Computed values

[r2SCAN+rVV10] C6H7N3O2 (P21/c, monoclinic): electron occupation of the 2p subshell per nitrogen atom = 3.3, mean energy of the filled nitrogen 2p states measured from the valence band edge = -6.24 eV
[DFT (r2SCAN)] LaPdGa (Pnma): electron occupation of the 4s subshell per gallium atom = 1.2, occupied Ga 4s band center relative to the Fermi level = -6.41 eV, electron occupation of the 4p subshell per gallium atom = 2.0, occupied Ga 4p band center relative to the Fermi level = -2.29 eV
[DFT (r2SCAN)] AlGe2Sc (P4/mmm, tetragonal): electron occupation of the 4p subshell per germanium atom = 2.7, occupied Ge 4p band center relative to the Fermi level = -3.80 eV
[DFT (r2SCAN)] wurtzite beryllium monosulfide (P63mc, hexagonal): electron occupation of the 3p subshell per sulfur atom = 4.5, mean energy of the filled sulfur 3p states measured from the valence band edge = -2.81 eV
[DFT (r2SCAN)] AuSn3Ti5 (Ima2, orthorhombic): electron occupation of the 5p subshell per tin atom = 3.2, occupied Sn 5p band center relative to the Fermi level = -2.89 eV
[DFT (r2SCAN)] Y6Cu2In (Immm): electron occupation of the 5p subshell per indium atom = 2.7, occupied In 5p band center relative to the Fermi level = -1.70 eV
[DFT (r2SCAN)] HfMo2Ta (P4/mmm, tetragonal): electron occupation of the 5d subshell per hafnium atom = 3.0, occupied Hf 5d band center relative to the Fermi level = -1.68 eV, electron occupation of the 5d subshell per tantalum atom = 3.9, occupied Ta 5d band center relative to the Fermi level = -2.01 eV, electron occupation of the 4d subshell per molybdenum atom = 5.3, occupied Mo 4d band center relative to the Fermi level = -1.74 eV
[DFT (r2SCAN)] dibismuth tetroxide (BiO2) (P42/mnm, tetragonal): electron occupation of the 6s subshell per bismuth atom = 1.5, occupied Bi 6s band center relative to the Fermi level = -9.16 eV, electron occupation of the 6p subshell per bismuth atom = 1.2, occupied Bi 6p band center relative to the Fermi level = -4.89 eV, electron occupation of the 2p subshell per oxygen atom = 4.9, occupied O 2p band center relative to the Fermi level = -3.41 eV